DFT-r2SCAN gives Ba_{Hf} in monoclinic hafnia (total magnetic moment 1 μB for q = +1 and 0 μB for q = 0) (remark: the host also self-traps holes; from an extrapolated curve; such barriers missed their lab check, and real ones can be far lower) a classical capture barrier from the configuration-coordinate curves (hole capture at charge 0) of 0.13 eV and a Marcus capture barrier (hole capture at charge 0) of 0.17 eV.
DD-r²SCAN predicts that the Pt_{Si}-Ga_{Si} associate in silicon (total magnetic moment 0 μB for q = +1 and 1 μB for q = 0) (remark: from an extrapolated curve; such barriers missed their lab check, and real ones can be far lower) has a classical capture barrier from the configuration-coordinate curves (electron capture at charge +1) of 0.77 eV and a classical capture barrier from the configuration-coordinate curves (hole capture at charge 0) of 0.26 eV.
DFT-HSE06 predicts that Ir_{i} in β-silicon nitride (net magnetization 1 μB (q = -2), 0 μB (q = -3), metastable geometry for q = -2) (remark: one charge is never the lowest (negative U); the carrier changes its orbital on the way; such barriers missed their lab check, and real ones can be far lower) has a classical capture barrier from the configuration-coordinate curves (electron capture at charge -2) of 0.10 eV, a Marcus capture barrier (electron capture at charge -2) of 0.14 eV and a Marcus capture barrier (hole capture at charge -3) of 1.53 eV.
DD-r²SCAN predicts that vanadium substituting for Ga in monoclinic IGZO (space group P2/m, no. 10) (cation-ordered structure, total magnetic moment 1 μB for q = +1 and 2 μB for q = 0) (remark: the carrier changes its orbital on the way; from an extrapolated curve; such barriers missed their lab check, and real ones can be far lower) has a classical capture barrier from the configuration-coordinate curves (hole capture at charge 0) of 0.41 eV.